{"formula": "Rb₂Au₇As₄", "sg": "C2, monoclinic", "xc": "r2SCAN", "B0 [GPa]": 29, "shear modulus [GPa]": 10, "elastic modulus (E) [GPa]": 27}
{"formula": "TiGa", "sg": "Cmcm", "xc": "r2SCAN", "B0 [GPa]": 120, "shear modulus [GPa]": 56, "elastic modulus (E) [GPa]": 145}
{"formula": "NaLa₂TaO₆", "sg": "R3, rhombohedral", "xc": "r²SCAN+rVV10", "B0 [GPa]": 83, "shear modulus [GPa]": 52, "elastic modulus (E) [GPa]": 130}
{"formula": "LiPN₂", "sg": "Pna2₁, orthorhombic", "xc": "r2SCAN", "B0 [GPa]": 142, "shear modulus [GPa]": 113, "elastic modulus (E) [GPa]": 268}
{"formula": "NaCl-type CdSe", "measured": "bulk modulus = 74 GPa (6-coordinate, high-pressure phase); CdSe (P63mc): shear modulus = 15.3 GPa, Young's modulus = 50 GPa", "xc": "r²SCAN+rVV10", "B0 [GPa]": 74, "shear modulus [GPa]": 36, "elastic modulus (E) [GPa]": 92}
{"formula": "Ra₂ZnBi₂", "sg": "Ibam, orthorhombic", "xc": "r²SCAN+rVV10", "B0 [GPa]": 31, "shear modulus [GPa]": 16, "elastic modulus (E) [GPa]": 41}
{"formula": "Mg₅PbBi₂", "sg": "R3̄m, rhombohedral", "xc": "r2SCAN", "B0 [GPa]": 41, "shear modulus [GPa]": 19, "elastic modulus (E) [GPa]": 50}
{"formula": "MgRhGa", "sg": "P4/nmm, tetragonal", "xc": "r2SCAN", "B0 [GPa]": 88, "shear modulus [GPa]": 37, "elastic modulus (E) [GPa]": 97}